First-principles data

With ωB97M-V//ωB97X-D3(BJ), we obtain for the neutral loss of S from rearranged gaseous AsS2⁺ yielding the fragment ion AsS⁺ (remark: not checked against measurements) a dissociation energy (T = 0 K) of 2.66 eV.
With ωB97M-V//ωB97X-D3(BJ), we obtain for the gas-phase dissociation GaMe(OiPr)⁺ → Ga(OiPr)⁺ + CH3 (remark: not checked against measurements) a dissociation energy (T = 0 K) of 3.37 eV.
With ωB97M-V//ωB97X-D3(BJ), we obtain for the gas-phase dissociation ZrEtCl2⁻ (rearranged) → ZrEtCl⁻ + Cl (remark: not checked against measurements; a ground state's spin is unsure) a dissociation energy (T = 0 K) of 5.52 eV.
With ωB97M-V//ωB97X-D3(BJ), we obtain for loss of F⁻ from gaseous InF(NH2)⁻ to give In(NH2) (remark: not checked against measurements) a dissociation energy (T = 0 K) of 2.19 eV.
Calculations on the formation of I⁺ and CClBr2 by cleavage of the rearranged molecular ion CClBr2I⁺ in the gas phase with ωB97M-V//ωB97X-D3(BJ) (remark: not checked against measurements; the ion is at best metastable) yield a dissociation energy (T = 0 K) of 2.37 eV.
With ωB97M-V//ωB97X-D3(BJ), we obtain for the gas-phase dissociation Ga(OEt)2⁻ → Ga(OEt) + OEt⁻ (remark: not checked against measurements) a dissociation energy (T = 0 K) of 2.16 eV.
With ωB97M-V//ωB97X-D3(BJ), we obtain for the unimolecular decomposition MoCl3Br2⁻ → Cl + MoCl2Br2⁻ in vacuum (remark: not checked against measurements) a dissociation energy (T = 0 K) of 3.13 eV.
Calculations on the gas-phase dissociation CuCl(CNMe)⁻ → Cu(CNMe) + Cl⁻ (CNMe: methyl isocyanide) with ωB97M-V//ωB97X-D3(BJ) (remark: not checked against measurements) yield a dissociation energy (T = 0 K) of 2.16 eV.
Calculations on the gas-phase dissociation iPrOH⁺ → OiPr + H⁺ (parent molecule: isopropanol) with ωB97M-V//ωB97X-D3(BJ) (remark: not checked against measurements) yield a dissociation energy (T = 0 K) of 8.04 eV.
Calculations on the gas-phase dissociation CuCp(thf)⁺ → CuCp + THF⁺ (thf: tetrahydrofuran) with ωB97M-V//ωB97X-D3(BJ) (remark: not checked against measurements; the double hybrid and the other functionals disagree) yield a dissociation energy (T = 0 K) of 3.79 eV.
With ωB97M-V//ωB97X-D3(BJ), we obtain for the unimolecular decomposition TeHBr⁻ → Br + TeH⁻ in vacuum (remark: not checked against measurements) a dissociation energy (T = 0 K) of 1.81 eV.
With ωB97M-V//ωB97X-D3(BJ), we obtain for loss of Br⁻ from gaseous GaHBr2⁻ to give GaHBr (remark: not checked against measurements) a dissociation energy (T = 0 K) of 1.82 eV.
Calculations on the gas-phase dissociation BMe3(OH2)⁺ → BMe2(OH2) + CH3⁺ with ωB97M-V//ωB97X-D3(BJ) (remark: not checked against measurements) yield a dissociation energy (T = 0 K) of 5.42 eV.
Calculations on the gas-phase dissociation Si(vinyl)F⁺ → Si(vinyl)⁺ + F with ωB97M-V//ωB97X-D3(BJ) (remark: not checked against measurements) yield a dissociation energy (T = 0 K) of 4.16 eV.
With ωB97M-V//ωB97X-D3(BJ), we obtain for the gas-phase dissociation BrNO⁻ (in loosely held pieces) → NO⁻ + Br (remark: not checked against measurements) a dissociation energy (T = 0 K) of 3.27 eV.
With ωB97M-V//ωB97X-D3(BJ), we obtain for the gas-phase dissociation MgH(OEt)⁺ → Mg(OEt)⁺ + H (remark: not checked against measurements) a dissociation energy (T = 0 K) of 1.36 eV.
With ωB97M-V//ωB97X-D3(BJ), we obtain for the gas-phase dissociation InF3(NCMe)⁺ → InF3⁺ + MeCN (NCMe: acetonitrile) (remark: not checked against measurements) a dissociation energy (T = 0 K) of 2.75 eV.
With ωB97M-V//ωB97X-D3(BJ), we obtain for the gas-phase dissociation Ir(MeCp)(chd)⁺ → Ir(chd) + MeCp⁺ (chd: 1,3-cyclohexadiene) (remark: not checked against measurements; a ground state's spin is unsure) a dissociation energy (T = 0 K) of 6.93 eV.
With ωB97M-V//ωB97X-D3(BJ), we obtain for the gas-phase dissociation NMe2Pr⁺ → nPr + NMe2⁺ (parent molecule: N,N-dimethylpropylamine) (remark: not checked against measurements; a ground state's spin is unsure; the ion is taken intact, though it has a lower isomer) a dissociation energy (T = 0 K) of 4.55 eV.
With ωB97M-V//ωB97X-D3(BJ), we obtain for the gas-phase dissociation Mg(iPr)Cl⁺ → MgCl + iPr⁺ (remark: not checked against measurements) a dissociation energy (T = 0 K) of 1.45 eV.
With ωB97M-V//ωB97X-D3(BJ), we obtain for the gas-phase dissociation Se(NMe2)⁺ → Se + NMe2⁺ (remark: not checked against measurements; a ground state's spin is unsure; the ion is taken intact, though it has a lower isomer) a dissociation energy (T = 0 K) of 3.52 eV.
Calculations on the gas-phase dissociation MoCpH(CO)3⁻ (rearranged) → MoCpH(CO)2⁻ + CO with ωB97M-V//ωB97X-D3(BJ) (remark: not checked against measurements; far from the other functionals) yield a dissociation energy (T = 0 K) of 0.42 eV.
Calculations on the gas-phase dissociation GaMe2(GeH3)⁺ → GaMe(GeH3)⁺ + CH3 with ωB97M-V//ωB97X-D3(BJ) (remark: not checked against measurements) yield a dissociation energy (T = 0 K) of 1.03 eV.
Calculations on cleavage of free MoF3⁺ into MoF2 and F with the charge retained on the F fragment with ωB97M-V//ωB97X-D3(BJ) (remark: not checked against measurements) yield a dissociation energy (T = 0 K) of 13.34 eV.